Calculated properties

| crystal | space group | system | theory | remark | result |
|---|---|---|---|---|---|
| HgSb2Se2Cl2 | C2/m | +2.4% biaxial strain in the (001) plane | optB88-vdW | - | total energy per atom referenced to zero strain 4.127 meV per atom; average in-plane stress (tensile positive) 0.922 GPa |
| Al3InAs2Sb2 | #160 | -3% biaxial strain in the (0001) plane | DFT (PBEsol) | - | total energy per atom referenced to zero strain 19.67 meV per atom; average in-plane stress (tensile positive) -4.001 GPa |
| BiGaO3 | Cm | -1% biaxial strain in the (001) plane | MACE-MPA-0 (machine-learned potential) | - | total energy per atom referenced to zero strain 1.696 meV per atom; average in-plane stress (tensile positive) -2.022 GPa |
| cubic YbCsCl3 | - | +0.8% uniaxial strain along [110] | SG4 | 4f levels left out | total energy per atom referenced to zero strain 0.181 meV per atom; uniaxial stress (tension positive) 0.278 GPa |
| sphalerite-type CdTe | - | +2% biaxial strain in the (111) plane | DFT (r2SCAN) | - | total energy per atom referenced to zero strain 5.783 meV per atom; average in-plane stress (tensile positive) 1.385 GPa |
| SrLi4Sb2 | #166 | +3% shear strain between [1-100] and [0001] | DFT (PBEsol) | - | total energy per atom referenced to zero strain 1.260 meV per atom; shear stress σ_s 0.593 GPa |
| TiCsO6Cl | #149 | +2.4% biaxial strain in the (0001) plane, other dimensions held | DFT (PBEsol) | - | total energy per atom referenced to zero strain 13.24 meV per atom; average in-plane stress (tensile positive) 5.553 GPa |
| Pb2Tl2S3 | #12 | +2% biaxial strain in the (001) plane | BEEF-vdW | - | total energy per atom referenced to zero strain 4.069 meV per atom; average in-plane stress (tensile positive) 1.052 GPa |